| compound | symmetry | theory | volume [Å³ per atom] |
|---|---|---|---|
| SnGe₂SiS₈ | P-4 | MACE-MPA-0 (machine-learned potential) | 26 |